First-principles data

Ag2CTi2 in R-3m, rhombohedral was studied in LDA, where its electronic density of states near the Fermi level (within about 0.2 eV) equals 0.542 states/eV per atom. Al2CuHf in P4/mmm, tetragonal was studied in HSE06 (remark: without LO-TO splitting), where its highest Γ-point phonon frequency equals 340 cm-1. Hf2PtS3Se3 in P3m1, trigonal was studied in rVV10, where its V/N equals 22.9 Å^3/atom. Within HISS, As2F2O6Ti in P-3, trigonal is found to have a calculated bandgap of 5.96 eV.